Computed values

HSE06 on r²SCAN geometries predicts that an H atom (neighbours Zn at 1.68 Å (which has 3 O), In at 1.98 Å (6 O); nearest O at 2.41 and 2.74 Å) at an O vacancy with one H 4.1 Å away (charge 0; as H on metal; the missing O was bonded to 2 In, 1 Ga and 1 Zn; the metals nearest to the vacant site are In at 1.9 Å, In at 2.1 Å, Zn at 2.2 Å, Ga at 3.3 Å and Ga at 3.4 Å) in amorphous InGaZnO4 (a-InGaZnO4) (remark: not checked against measurements; a learned potential made the glass; it may ionize in a larger cell; this form is never the stable one in HSE06) has a ¹H Fermi contact hyperfine coupling of 10.7 MHz, a principal value of A(¹H) with the smallest magnitude of 10.1 MHz, a ¹H hyperfine interaction along the principal axis of second-strongest coupling of 10.2 MHz and a ¹H hyperfine interaction along the principal axis of strongest coupling of 11.9 MHz.